Formula	Space group	Case	Theory	Result
Mg$_{2}$HgCdTe$_{4}$	Pmn2$_{1}$, No. 31	-	a photovoltaic cell's simulation (drift-diffusion, with HSE06's gap and AMSET on r2SCAN's bands)	cell efficiency under the lamp 28.3 %; fill factor under the lamp 77 %; short-circuit current per watt under the lamp 465 mA/W; open-circuit voltage under the lamp 0.79 V
PbMg2O4	Imma	-	a photovoltaic cell's simulation (drift-diffusion, with HSE06's gap and AMSET on r2SCAN's bands)	cell efficiency under the lamp 21.3 %; fill factor under the lamp 71 %; short-circuit current per watt under the lamp 426 mA/W; open-circuit voltage under the lamp 0.70 V
tin monosulfide	P2$_{1}$3, No. 198	light: lamp, lifetime: 1, gap: HSE06, bands: semilocal	a photovoltaic cell's simulation (drift-diffusion, with HSE06's gap and AMSET on r2SCAN's bands)	cell efficiency under the lamp 13.2 %; open-circuit voltage under the lamp 1.02 V; short-circuit current per watt under the lamp 159 mA/W; fill factor under the lamp 81 %
Ga$_{7}$Al$_{4}$As$_{11}$	R3m, No. 160	-	a photovoltaic cell's simulation (drift-diffusion, with HSE06's gap and AMSET on r2SCAN's bands)	cell efficiency under the lamp 23.2 %; fill factor under the lamp 75 %; short-circuit current per watt under the lamp 474 mA/W; open-circuit voltage under the lamp 0.65 V